Crystal, System, Method, Remark, Result
"aqueous cleavage of the Si-O bond of C8H24O4Si4 (SMILES C[Si]1(C)O[Si](C)(C)O[Si:1](C)(C)[O:2][Si](C)(C)O1, between its mapped atoms) by OH⁻", "3 additional explicit H₂O, etchant at 1 mol L⁻¹, associative reaction path", LC-ωPBE-D3(BJ)/SMD//B3LYP-D4, this method missed its lab check, G(reactant complex) − G(separated reactants) at 25 °C 38.4 kJ/mol; ΔG of TS1 for Si-O bond formation at 25 °C with respect to the separate reactants 81.6 kJ/mol; Gibbs free energy of the intermediate (adduct) relative to the separated reactants at 25 °C 71.3 kJ/mol; Gibbs energy of the Si–O cleavage transition state (TS2) at 25 °C measured from the reactants at infinite separation 95.4 kJ/mol; ΔG of the product complex vs. separated reactants (25 °C) 22.6 kJ/mol
HF2⁻ attack on a Sn(OH)3-OSn(OH)3 cluster representing SnO2 with Sn–O bond rupture in aqueous medium, "3 additional explicit waters, etchant concentration 1 mol/L, via initial coordination of the entering group to the metal", r2SCAN-D4/SMD//B3LYP-D4, "this method missed its lab check; includes the metal's uptake of water; the metal may hold too few waters; forms with a further bridge, which can be much lower, were left out", "G(reactant complex) − G(separated reactants) at 25 °C -63.5 kJ/mol; activation free energy ΔG‡ from the isolated reactants to TS1 at 25 °C (H transfer with formation of the Sn-F bond) -53.1 kJ/mol; G(first intermediate) − G(separated reactants) at 25 °C (intermediate with the bond intact and a new non-water group on the metal) -103.6 kJ/mol; free energy of the second transition state (Sn–F bond formation and hydrogen transfer) with respect to the isolated reactants at 25 °C -67.4 kJ/mol; second-intermediate free energy referenced to the free reactants (bond not yet broken, entering group other than water bonded to the metal, 25 °C) -134.4 kJ/mol; Gibbs free energy of TS3 (Sn-O bond cleavage) relative to the separated reactants at 25 °C -89.2 kJ/mol"
cleavage of the Ga–N bond by aqueous Cl⁻ in the Ga(OH)2(H2O)-NHGa(OH)2(H2O) cluster model of GaN, "3 additional explicit waters, etchant concentration 1 mol/L, via initial coordination of the entering group to the metal", ωB97M-V/SMD//B3LYP-D4, "this method missed its lab check; includes the metal's uptake of water; the metal may hold too few waters; forms with a further bridge, which can be much lower, were left out", "G(reactant complex) − G(separated reactants) at 25 °C 2.0 kJ/mol; relative free energy of the pre-cleavage intermediate carrying a new non-aqua ligand on the metal (25 °C, sum of isolated reactants set to zero) -10.9 kJ/mol; Gibbs energy of the Ga–N cleavage transition state (TS2) at 25 °C measured from the reactants at infinite separation 42.4 kJ/mol; ΔG of the product complex vs. separated reactants (25 °C) -24.4 kJ/mol"
HCl-mediated Si–N bond cleavage in the Si(NH2)2(OH)-NHSiH3 cluster model of SiN_x in water, "3 additional explicit water molecules, 1 M preassociated etchant, associative pathway", ωB97M-V/SMD//B3LYP-D4, this method missed its lab check, "G(reactant complex) − G(separated reactants) at 25 °C -34.0 kJ/mol; first transition-state Gibbs energy referenced to infinitely separated reactants (silicon–oxygen bond formation and 3 hydrogen transfers, 25 °C) 27.6 kJ/mol; Gibbs free energy at 25 °C of adduct intermediate Int1 referenced to the infinitely separated reactants -84.9 kJ/mol; ΔG(TS2, 3 H transfers) vs. separated reactants at 25 °C 6.3 kJ/mol; ΔG of the second intermediate vs. separated reactants (adduct, 25 °C) -53.3 kJ/mol; TS3 free energy referenced to the free reactants (Si-Cl bond making, 25 °C) 18.1 kJ/mol"
aqueous cleavage of the Si-O bond of SiH(SiH3)2-OH (a cluster model of silicon) by F⁻, "3 additional explicit H₂O, etchant at 1 mol L⁻¹, associative reaction path", ωB97M-V/SMD//B3LYP-D4, this method missed its lab check, "G(reactant complex) − G(separated reactants) at 25 °C 21.5 kJ/mol; ΔG of TS1 for Si-F bond formation at 25 °C with respect to the separate reactants 43.2 kJ/mol; Gibbs free energy of the intermediate (adduct) relative to the separated reactants at 25 °C 33.1 kJ/mol; Gibbs free energy ΔG at 25 °C of the second transition state, involving cleavage of the Si–O bond and 2 hydrogen transfers, referenced to infinitely separated reactants 83.5 kJ/mol; ΔG of the product complex vs. separated reactants (25 °C) 30.9 kJ/mol"
cleavage of the Sn–O bond by aqueous F⁻ in the Sn(OH)2F-OSn(OH)3 cluster model of SnO2, "3 additional explicit waters, etchant concentration 1 mol/L, via initial coordination of the entering group to the metal", LC-ωPBE-D3(BJ)/SMD//B3LYP-D4, "this method missed its lab check; includes the metal's uptake of water; the metal may hold too few waters; forms with a further bridge, which can be much lower, were left out", "G(reactant complex) − G(separated reactants) at 25 °C -88.7 kJ/mol; ΔG of TS1 for Sn-F bond formation at 25 °C with respect to the separate reactants -74.6 kJ/mol; relative free energy of the pre-cleavage intermediate carrying a new non-aqua ligand on the metal (25 °C, sum of isolated reactants set to zero) -135.7 kJ/mol; Gibbs energy of the Sn–O cleavage transition state (TS2) at 25 °C measured from the reactants at infinite separation -81.0 kJ/mol; ΔG of the product complex vs. separated reactants (25 °C) -95.6 kJ/mol"
H3PO4-mediated Ge–O bond scission in the GeO2 model cluster GeF3-OGe(OH)3 in water, "3 additional explicit H₂O, etchant at 1 mol L⁻¹, associative reaction path", LC-ωPBE-D3(BJ)/SMD//B3LYP-D4, this method missed its lab check, "G(reactant complex) − G(separated reactants) at 25 °C 17.8 kJ/mol; Gibbs free energy at 25 °C of adduct intermediate Int1 referenced to the infinitely separated reactants -30.5 kJ/mol; ΔG_TS2 relative to the free reactants (Ge-O bond forming, T = 25 °C) -8.9 kJ/mol; ΔG of the second intermediate vs. separated reactants (adduct, 25 °C) -54.0 kJ/mol; ΔG‡ of TS3 (step with 2 H transfers) with respect to the separated reactants at 25 °C -13.5 kJ/mol; free energy of adduct intermediate IM3 with respect to the isolated reactants at 25 °C -39.5 kJ/mol"
aqueous-phase oxidation of the silicon–germanium bond in Si(GeH3)(OH)2-GeH3 (a model cluster for SiGe) using H2O2 as the oxidant along with HF, "1 mol dm⁻³ preassociated etchant, 3 further water molecules treated explicitly, oxidation in more than one elementary step", LC-ωPBE-D3(BJ)/SMD//B3LYP-D4, this method missed its lab check, "G(reactant complex) − G(separated reactants) at 25 °C 11.1 kJ/mol; first transition-state Gibbs energy referenced to infinitely separated reactants (silicon–oxygen bond formation and 3 hydrogen transfers, 25 °C) 77.8 kJ/mol; Gibbs free energy of the intermediate (adduct) relative to the separated reactants at 25 °C 56.2 kJ/mol; ΔG(TS2) vs. separated reactants (Ge–O forming, Si–Ge and O–O breaking, H transfer, 25 °C) 111.0 kJ/mol; ΔG of the product complex vs. separated reactants (25 °C) -457.0 kJ/mol"
cleavage of the Si-N bond in Si(NH2)3-NHSiH3 (Si3N4 cluster model) by aqueous HF in the presence of H3PO4, "3 additional explicit water molecules, 1 M preassociated etchant, associative pathway", r2SCAN-D4/SMD//B3LYP-D4, this method missed its lab check, "G(reactant complex) − G(separated reactants) at 25 °C -24.5 kJ/mol; Gibbs free energy at 25 °C of adduct intermediate Int1 referenced to the infinitely separated reactants -91.4 kJ/mol; ΔG of the second intermediate vs. separated reactants (adduct, 25 °C) -84.8 kJ/mol; TS3 free energy referenced to the free reactants (Si-O bond making, 25 °C) -57.3 kJ/mol; free energy of adduct intermediate IM3 with respect to the isolated reactants at 25 °C -102.5 kJ/mol; ΔG(separated reactants → adduct Int4) at 25 °C -134.9 kJ/mol"
the aqueous cleavage of the Si-O bond of Si(OSiH3)(CH3)2-OSiH3 (a cluster model of a low-k organosilicate) by acid hydrolysis with H3O⁺, "3 further explicit waters, etchant at 1 mol/L, associative path", PBE0-D3(BJ)/SMD//B3LYP-D4, "this method missed its lab check; probably too high, as the hydronium must stay beside the bond", G(reactant complex) − G(separated reactants) at 25 °C 27.3 kJ/mol; activation free energy ΔG‡ from the isolated reactants to TS1 at 25 °C (H transfer with formation of the Si-O bond) 90.5 kJ/mol; Gibbs free energy of the intermediate (adduct) relative to the separated reactants at 25 °C 84.3 kJ/mol; ΔG of the product complex vs. separated reactants (25 °C) 47.2 kJ/mol
Si–O bond cleavage in SiF3-OAs(OH)2 (a cluster model of As-doped oxide) by OH⁻ in aqueous solution, "3 additional explicit H₂O, etchant at 1 mol L⁻¹, associative reaction path", ωB97M-V/C-PCM//B3LYP-D4, this method missed its lab check, "G(reactant complex) − G(separated reactants) at 25 °C -33.8 kJ/mol; activation free energy ΔG‡ from the isolated reactants to TS1 at 25 °C (H transfer with formation of the Si-O bond) -19.9 kJ/mol; Gibbs free energy at 25 °C of adduct intermediate Int1 referenced to the infinitely separated reactants -93.9 kJ/mol; ΔG_TS2 relative to the free reactants (Si-O bond forming, T = 25 °C) -53.2 kJ/mol; ΔG of the second intermediate vs. separated reactants (adduct, 25 °C) -59.0 kJ/mol; ΔG‡ of TS3 (step with 3 H transfers) with respect to the separated reactants at 25 °C -22.0 kJ/mol"
HF-mediated Sn–O bond scission in aqueous Sn(CH3)(OH)2-OSn(OH)2CH3 (a molecular model of a tin-oxo photoresist), "3 additional explicit waters, etchant concentration 1 mol/L, via initial coordination of the entering group to the metal", LC-ωPBE-D3(BJ)/SMD//B3LYP-D4, "this method missed its lab check; includes the metal's uptake of water; the metal may hold too few waters; forms with a further bridge, which can be much lower, were left out", "G(reactant complex) − G(separated reactants) at 25 °C -8.1 kJ/mol; ΔG of TS1 for Sn-F bond formation at 25 °C with respect to the separate reactants -6.1 kJ/mol; G(first intermediate) − G(separated reactants) at 25 °C (intermediate with the bond intact and a new non-water group on the metal) -39.3 kJ/mol; ΔG(TS2, 2 H transfers) vs. separated reactants at 25 °C 2.4 kJ/mol; second-intermediate free energy referenced to the free reactants (bond not yet broken, entering group other than water bonded to the metal, 25 °C) -44.6 kJ/mol; ΔG‡ of TS3 (step with 3 H transfers) with respect to the separated reactants at 25 °C -5.9 kJ/mol"
reaction in which solvent water hydrolyzes the Nb–N bond of a NbO(OH)2-NHNbO(OH)2 cluster mimicking an oxidized niobium nitride surface, "extra explicit H2O: 3, medium: pure water, reaction: hydrolysis", PBE0-D3(BJ)/SMD//B3LYP-D4, "this method missed its lab check; includes the metal's uptake of water; the metal may hold too few waters; forms with a further bridge, which can be much lower, were left out", "G(reactant complex) − G(separated reactants) at 25 °C -51.1 kJ/mol; ΔG‡ (Nb–N cleavage, 25 °C, vs. separated reactants) -24.1 kJ/mol; ΔG of the product complex vs. separated reactants (25 °C) -96.2 kJ/mol"
HF2⁻ attack on a GeH3-SnH3 cluster representing GeSn with Ge–Sn bond rupture in aqueous medium, "with 3 extra water molecules treated explicitly, 1 mol L⁻¹ etchant, direct pathway involving no adduct", PBE0-D3(BJ)/SMD//B3LYP-D4, this method missed its lab check, "G(reactant complex) − G(separated reactants) at 25 °C 28.7 kJ/mol; Gibbs energy of the first intermediate relative to the separated reactants (with the bond broken and a new group on the center, 25 °C) 107.6 kJ/mol; Gibbs free energy of the second intermediate (bond cleaved, new group on the central atom) relative to the separated reactants at 25 °C 117.8 kJ/mol; Gibbs free energy change at 25 °C from the isolated reactants to the third transition state (transfer of hydrogen) 131.3 kJ/mol; ΔG of the product complex vs. separated reactants (25 °C) 60.8 kJ/mol"
SiON wet-etch step in which HF and H3O⁺ jointly cleave the Si-O bond of the model cluster Si(NHSiH3)(OSiH3)(OH)-OSiH3 in water, "3 additional explicit water molecules, 1 M preassociated etchant, associative pathway", ωB97M-V/SMD//B3LYP-D4, this method missed its lab check, G(reactant complex) − G(separated reactants) at 25 °C 19.0 kJ/mol; activation free energy ΔG‡ from the isolated reactants to TS1 at 25 °C (H transfer with formation of the Si-F bond) 29.5 kJ/mol; Gibbs free energy of the intermediate (adduct) relative to the separated reactants at 25 °C -8.7 kJ/mol; free-energy change from the separated reactants to the second transition state (Si–O bond scission accompanied by hydrogen transfer) at 25 °C 30.7 kJ/mol; ΔG of the product complex vs. separated reactants (25 °C) 12.8 kJ/mol
aqueous cleavage of the Si-O bond of Si(CH2Cl)(OH)2-OSiH3 (a cluster model of a low-k film or a silane's monolayer) by acid hydrolysis with H3O⁺, "3 additional explicit H₂O, etchant at 1 mol L⁻¹, associative reaction path", ωB97M-V/SMD//B3LYP-D4, "this method missed its lab check; probably too high, as the hydronium must stay beside the bond", G(reactant complex) − G(separated reactants) at 25 °C 35.6 kJ/mol; Gibbs free energy of the intermediate (adduct) relative to the separated reactants at 25 °C 87.2 kJ/mol; free-energy change from the separated reactants to the second transition state (Si–O bond scission accompanied by hydrogen transfer) at 25 °C 93.6 kJ/mol; ΔG of the product complex vs. separated reactants (25 °C) 55.5 kJ/mol